Simulation summary

Si–Si dimer with its dangling bonds capped by –F (left) and –SH (right)
functional: VASP (PBE, initial state)
Si 2p binding energy shift of the right atom: 0.32 eV

H–Si–S–Si–Br dimer structure
functional: VASP (PBE, half hole)
Si 2p binding energy shift of the right atom: 1.25 eV

F–Si–Si–Cl surface dimer
functional: VASP (PBE, half hole)
Si 2p binding energy shift of the right atom: 0.75 eV

H3C–Si(O)–Si–Cl dimers at +1% strain
functional: VASP (PBE, initial state)
Si 2p binding energy shift of the right atom: 0.50 eV

HO–Si–Si–NH2 dimers
functional: r2SCAN ΔSCF with a full core hole
Si 2p binding energy shift of the right atom: 0.46 eV

HS-Si(O)(O)-CH2-Si-F dimer structure (ε = −1%)
functional: Quantum ESPRESSO (PBE, equivalent core)
Si 2p binding energy shift of the right atom: 1.47 eV

Cl–Si(O)(O)–Si–Cl dimers at −0.5% strain
functional: VASP (PBE, half hole)
Si 2p binding energy shift of the right atom: 1.01 eV

+0.5%-strained surface with H-Si-S-Si-CH3 dimer units
functional: VASP (PBE, half hole)
Si 2p binding energy shift of the right atom: 0.86 eV

H3C-Si(NH)-Si-H dimer structure (ε = +2%)
functional: r2SCAN ΔSCF with a full core hole
Si 2p binding energy shift of the right atom: 0.23 eV

Br–Si–Si–Cl dimers at +1.5% strain
functional: Quantum ESPRESSO (PBE, equivalent core)
Si 2p binding energy shift of the right atom: 0.67 eV

surface with H-Si-O-Si(O)-OCH3 dimer units
functional: VASP (PBE, half hole)
Si 2p binding energy shift of the right atom: 1.95 eV